DFT results

Ni2Pd4Pt3(191) surface (space group Cmmm) by r2SCAN meta-GGA -> surface formation energy 1.68 J/m^2
ThCu4Au (space group F-43m), (331) surface by r2SCAN meta-GGA -> surface formation energy 1.71 J/m^2
FeCo2Ni2 (space group P-4m2) by r2SCAN meta-GGA -> shear modulus of elasticity 99 GPa, E 257 GPa
Ca7Ta8O27 (space group R3m) by HSE06 hybrid DFT -> ρ_calc 6.32 g/cc, E_compound − E_competing phases 76 meV per atom
BaGeP2 (space group I-42d) by HSE06+D3 -> formation energy -0.72 eV per atom
ZrPt2 (space group Pnma) by r2SCAN meta-GGA -> magnetic moment 0.00 μB per atom
TiVGa6 (space group P4/mmm) by r2SCAN+rVV10 -> K0 125 GPa
Th6PtCd2 (space group P-62m) by r2SCAN meta-GGA -> formation energy -0.33 eV per atom
HgIn2S4 (space group Fd-3m) by r2SCAN+rVV10 -> magnetic moment 0.00 μB per atom
Sc3SiSe2 (space group C2/c) by r2SCAN+rVV10 -> K0 87 GPa
CsMg4Ga5Te12 (space group P1) by derived from HSE06, and from the study of doping limits (r2SCAN, against HSE06's band edges) -> width of the Fermi-level window between the doping limits 0.48 eV
Y6ScZr3Pt6 (space group P312) by r2SCAN meta-GGA -> formation energy -1.03 eV per atom
Ni3Al4O9 (space group C2/m), (100) surface by r2SCAN meta-GGA -> surface formation energy 0.93 J/m^2
Co15Cr(TeO3)8F16 (space group P1) by r2SCAN+U -> maximum local magnetic moment 3.16 μB, μ_0M_s 0.01 T, energy by which FM order is favored over the best competing order -10 meV per magnetic atom
CsLuSc2Zr2N6 (space group P-3m1) by r2SCAN meta-GGA -> formation energy -1.77 eV per atom
MgB4 (space group C2/m) by r2SCAN+rVV10 -> shear modulus of elasticity 133 GPa, E 315 GPa